Computed values

ordered CdTe0.25Se0.75 (space group P-43m, #215) by PET-MAD-S 1.6+D3(BJ) (machine-learned potential) → θD from the mean sound velocity 171.2 K
Ga2Te2S (space group Cc) by PBE → θD from the mean sound velocity 180.8 K
Ba2SnPbZr4O12 (space group Amm2, #38) by MACE-MPA-0 (machine-learned potential) → θD from the mean sound velocity 402.7 K
Hf2GeN4 (space group Imma, #74) by PET-OMat-S+D3(BJ) (machine-learned potential) → θD from the mean sound velocity 459.0 K